DFT results

r2SCAN+rVV10 gives the reaction CH3* → CH3(g) (desorption of a radical) at a surface N adatom on otherwise H-terminated GaN(0001)-(2×2) with N adatoms (next to an H-covered Ga atom, in-plane cell area 1.05 nm²) (remark: not checked against measurements) a calculated desorption energy of 3.75 eV.